DFT results

| Formula | System | Functional | Remark | Activation barrier from the adsorbed reactant [eV] | Energy of the transition state relative to the gas-phase reactant [eV] | Energy of the transition state less that on the clean surface, both relative to the gas [eV] |
|---|---|---|---|---|---|---|
| surface reaction RhCl(PF3)2_ads → Rh(PF3)2_ads + Cl_ads on Rh(111) with 7.6 × 10¹⁴ cm⁻² of preadsorbed CO | cell cross-section 1.57 nm^2 | rev-vdW-DF2 | this method missed its lab check on clean surfaces' barriers | 0.21 | -2.35 | 0.90 |